Computed values

crystal; system; functional; remark; result
(111) slab in vacuum with 5 cation layers cleaved from bulk cubic HfO2 (space group P-43m); NH substituted for O on both faces, 2 per face per 44 Å² cell; one-shot HSE06 on r2SCAN+rVV10 orbitals and geometries; "not checked against measurements; the film left that phase as it relaxed, and what it became depends on the search"; "excess energy per surface area (mean of both faces, relative to the crystal and free NH3 and H2O at 0 K) 1.662 J/m²; energy relative to the bulk monoclinic (P21/c) phase and free NH3 and H2O at 0 K 645.4 meV per cation"
substrate-free ZrO2 film with a thickness of 8 cation layers, cut parallel to the (011) plane of the polar Pca21 crystal; bulk P ∥ c, 1×2 cell, 3 × [OH⁻(ads) on the +P face, H⁺(ads) on the −P face] per 76 Å² cell; one-shot HSE06 on r2SCAN+rVV10 orbitals and geometries; "not checked against measurements; includes the effect of the field from its faces' net charge; it may have no barrier to the lower form; only metastable"; "excess energy per surface area (mean of both faces, relative to the crystal and free H2O at 0 K) 0.892 J/m²; energy relative to the bulk monoclinic (P21/c) phase and free H2O at 0 K 325.7 meV per cation"
substrate-free Hf0.5Zr0.5O2 film with a thickness of 12 cation layers, cut parallel to the (011) plane of the polar Pca21 crystal; polar axis along c, alternating Hf and Zr planes, clean surfaces labeled by the as-cut polarization; r2SCAN on r2SCAN+rVV10 geometries; "not checked against measurements; the film left that phase as it relaxed, and what it became depends on the search"; "excess energy per surface area (mean of both faces, relative to the crystal) 1.505 J/m²; energy relative to the bulk monoclinic (P21/c) phase 348.0 meV per cation; vacuum level at the polarization's positive face minus that at its negative face 0.00 eV"